crystal	method	result
elementary sulfur diffusion step along Si(2+)-O-Si(3+) at the interface between (111) silicon and SiO₂ (model A, across site 12, bridge angle 135°)	DFT-HSE06	ΔEf referenced to the same atom in the Si crystal 0.86 eV; energy change ΔE of the diffusion jump 0.240 eV; migration barrier 1.00 eV
O on Co–Ni–Co(0001) under -3% strain	the mean of r2SCAN and BEEF-vdW	Ead of O at 1/4 ML coverage -2.51 eV; adsorption energy of oxygen on increasing the coverage from 1/4 to 1/2 ML -1.41 eV; differential O adsorption energy from 1/2 to 1 ML -0.52 eV; swap energy of the two topmost layers of the oxygen-covered surface 0.14 eV atom⁻¹
S for Si in plane 2 (site 3, with 3 Ti and 3 Si as neighbours) at a contact of amorphous Ti0.50Si0.50 on Si, sample 11	r2SCAN (our DFT code, on VASP's structure, force limit: 0.01)	E_seg relative to the bulk -2.29 eV; electron Schottky barrier shift ΔφBn -0.021 eV
oxygen on Cu(111) at -2% strain	the mean of r2SCAN and BEEF-vdW	Ead of O at 1/4 ML coverage -1.42 eV; adsorption energy of oxygen on increasing the coverage from 1/4 to 1/2 ML -0.05 eV; differential O adsorption energy from 1/2 to 1 ML 1.37 eV; ΔWF at 1/4 ML coverage 1.04 eV; ν(O–surface) at 1/4 ML coverage 482 cm^-1; swap energy of the two topmost layers of the oxygen-covered surface 0.00 eV atom⁻¹
Si(II)-O-Si(IV) migration pathway for silicon at the SiO₂/Si(110) interface (model A, across 2, Si-O-Si = 128°)	DFT-HSE06	ΔEf referenced to the same atom in the Si crystal 3.49 eV; energy change ΔE of the diffusion jump 0.380 eV; migration barrier 1.63 eV
O₂ with 1/4 ML coadsorbed O on a single-layer Pd film on Ru(0001)	BEEF-vdW (Quantum ESPRESSO, free layers: 2, k points: 12, layers: 4)	O₂ dissociation barrier 1.07 eV; adsorption energy of dissociatively adsorbed O₂ 0.47 eV; work function before O₂ adsorption 6.27 eV
oxygen adsorbed on a single atomic layer of rhenium over osmium on palladium (111) subjected to +3% strain	the mean of r2SCAN and BEEF-vdW	Ead of O at 1/4 ML coverage -3.74 eV; ΔWF at 1/4 ML coverage -0.06 eV; swap energy of the two topmost layers of the oxygen-covered surface 0.30 eV atom⁻¹
Sb hopping along Si⁰-Si²⁺-O at a thick Si(001)/SiO2 interface, model C (entry 30: Si-Si 2.33 Å, Si-O-Si 141°)	DFT-HSE06	ΔEf referenced to the same atom in the Si crystal 3.44 eV; energy change ΔE of the diffusion jump -0.07 eV; migration barrier 1.48 eV
oxygen on a monolayer of Mo on W(110), after 1.38 L of O2 at 300 K	kinetic Monte Carlo on BEEF-vdW (VASP, hop ceiling: 0.1, runs: 64)	coverage of adsorbed oxygen 0.35 ML
insertion of Ga(CH₃) into the H₃Si–SiH₃ bond	MP2 (Psi4, basis: jun-cc-pV(Q+d)Z)	singlet-triplet energy gap ΔEST of the attacker 221.19 kJ mol⁻¹
oxygen on the (111) face of palladium after a 30-langmuir dose of O₂ at 200 K	the mean of r2SCAN and BEEF-vdW	adsorption energy of the last-adsorbed oxygen atoms -1.39 eV; average adsorption energy E_ads per oxygen adatom -1.38 eV
substitutional In on Si site 1 (2 Ge and 2 Si neighbors) in layer 3 of the a-Ti₀.₆₂(Si,Ge)0.38/Si₀.₅Ge₀.₅ interface (sample 1)	r2SCAN (VASP, relaxed, k points: 4, spin orbit: False)	E_seg relative to the bulk -0.29 eV; electron Schottky barrier shift ΔφBn 0.240 eV; excess volume introduced by the dopant 8.93 Å^3
Se for Si in plane 5 (site 8, with 4 Si as neighbours) at a contact of amorphous Ti0.50Si0.50 on Si, wide sample 1	a tunnelling model on HSE06 + SOC	log₁₀[ρc/(Ω cm²)] -9.45
a Σ3(111) grain boundary in Mo with S in hole 1	r2SCAN (our DFT code, on a learned potential's structure, mesh ang: 32)	E_seg per defect -2.29 eV; grain-boundary energy γGB -0.0500 J m⁻²
P-on-Si substitution with 1 Ni and 3 Si neighbours in the film of the a-Ni₀.₅₀Si₀.₅₀-on-Si contact (site 1, sample 3)	a tunnelling model on HSE06 + SOC	log₁₀[ρc/(Ω cm²)] -8.56
O–Sn_Si–O hop of Mg at Si(110)/SiO₂ (model A, site 20, Sn at the Si⁴⁺ position, θ(Si–O–Si) = 139°, 135°)	r2SCAN (CP2K, relaxed)	ΔEf referenced to the same atom in the Si crystal -6.09 eV
O hopping along Si⁰-Si³⁺-O at a Si(110)/SiO2 interface, model H (entry 52: Si-Si 2.31 Å, Si-O-Si 146°) at +1.0% strain	DFT-HSE06	ΔEf referenced to the same atom in the Si crystal -1.25 eV; energy change ΔE of the diffusion jump 5.19 eV
the insertion of AlF into ClH2Si-F	MP2 (Psi4, basis: jun-cc-pV(Q+d)Z)	barrier to insertion 83.41 kJ mol⁻¹
substitutional Ga on Si site 2 (2 Ge and 2 Si neighbors) in layer 2 of the a-Ti₀.₅₀(Si,Ge)0.50/Si₀.₅Ge₀.₅ interface (sample 3)	DFT-r2SCAN	excess volume introduced by the dopant -4.84 Å^3; energy left over after taking out the dopant atom 0.0025 eV; absolute residual ΔV after dopant removal 0.79 Å^3
insertion of SnCl₂ into the H₃Si–GeH₃ bond	CCSD(T) at the basis limit	barrier to insertion 140.77 kJ mol⁻¹; overall reaction energy -31.94 kJ mol⁻¹
Ru (112̄3) GB + P interstitial (site #2)	r2SCAN (VASP, on a learned potential's structure, cutoff ev: 450, mesh ang: 32, semicore: True)	E_seg per defect -1.90 eV
P for Ge in the film (site 3, with 5 Ti and 2 Ge as neighbours) at a contact of amorphous Ti0.50(Si,Ge)0.50 on Si0.5Ge0.5, sample 3	DFT-r2SCAN	excess volume introduced by the dopant 4.34 Å^3; energy left over after taking out the dopant atom -0.00049 eV; absolute residual ΔV after dopant removal 2.2 Å^3
the insertion of Al(CH3) into ClH2Si-Cl	ωB97M-V (Psi4, def2-TZVPD)	barrier to insertion 26.34 kJ mol⁻¹
O adsorbed on monolayer Rh on Os(0001) under -0.7% strain	BEEF-vdW (VASP, free layers: 2, k points: 12, layers: 4)	Ead of O at 1/4 ML coverage -1.72 eV; adsorption energy of oxygen on increasing the coverage from 1/4 to 1/2 ML -1.18 eV